DFT results

compound	space group	theory	remark	ΔE<sub>f</sub> [eV per atom]	experiment
MgCd2Zn5O8	Pm	LDA	doubtful: it includes the strain energy of another functional's geometry	-1.68	-
KRuO<sub>3</sub>	R-3m	rSCAN	doubtful: it includes the strain energy of another functional's geometry	-1.36	-
W3B2	P4/mbm	GGA-PBEsol	-	-0.32	-
Cr<sub>23</sub>C<sub>6</sub>	Fm-3m	WC	doubtful: it includes the strain energy of another functional's geometry	-0.13	formation enthalpy = -328.44 kJ/mol (298 K)
strontium yttrium oxide	Fd-3m	OFR2	-	-3.44	-
IrPtSn<sub>4</sub>	P4/mmm	BLYP	doubtful: it includes the strain energy of another functional's geometry	-0.09	-
CdAl<sub>4</sub>SbAsP<sub>2</sub>Se	Pm	r²SCAN	-	-0.58	-
Ga<sub>5</sub>N<sub>2</sub>P<sub>2</sub>As	Imm2	HSE06	-	-0.29	-